DFT results

Crystal  Symmetry  System  Functional  Remark  Result  measured
lithium iron arsenide  P4/nmm  -  GGA-PBEsol  doubtful  cell length a 3.736 Å; lattice parameter c 6.054 Å  a = 3.775, c = 6.353 Å (anti-PbFCl type)
(0001) indium surface  P6₃/mmc  13.8 Å thick  PBEsol+D3(BJ)  -  DOS within ~0.2 eV of E_F 0.509 states/eV per atom  -
InGa4As5  Imm2  -  PET-OMat-S (machine-learned potential)  -  volume per atom 25 Å^3/atom  -
(110) ordered Zr₀.₅Ti₀.₅GeSi surface  F222  4.4 Å thick  GGA-PBE  -  DOS within ~0.2 eV of E_F 0.481 states/eV per atom  -
tetragonal spinel lithium zinc niobate  -  -  HSE06@PBE  -  computed largest gap near E_F 4.934 eV; computed E_LUMO − E_HOMO 4.934 eV  -
scandium nitride  R3̄m  O_N center, 25% O doping, +2% biaxial strain in the (111) plane  mBJ  -  computed largest gap near E_F 0.893 eV; computed E_LUMO − E_HOMO 0.000 eV  undoped ScN (Fm-3m): band gap = 0.9 eV
Mo₂NiPt₄Si₅  Pm  -  r²SCAN  -  E_form -0.5 eV atom⁻¹  -
GaIn₂SeTe₂  P3m1  Te_Ga⁰ center, relative to the pure elements, supercell of 24 atoms  MACE-MPA-0 (machine-learned potential)  -  defect formation enthalpy ΔH_f 1.0 eV  -
ordered GaTe₀.₂₅Se₀.₂₅S₀.₅  -  Ga_Te⁰ center in a sheet, 32 atoms/cell  r²SCAN  -  thickness d from the bottommost to the topmost atom 5.814 Å; average nearest-neighbor outward relaxation at the defect site -0.293 Å; largest host-atom relaxation distance 0.525 Å  -
(001) B1 indium nitride surface  -  13.9 Å thick  r²SCAN  -  valence band maximum below the vacuum level 4.3 eV  -
ordered Sb₂S₁.₅Te₁.₅  -  N_S center (5-fold site) in a sheet, 1 out of 6  GGA-PBE  -  ΔE_sub 2.6 eV  -
(110) ordered W₀.₅Mo₀.₅ surface  Cmme  7.7 Å thick  GGA-PBEsol  -  DOS within ~0.2 eV of E_F 0.920 states/eV per atom  -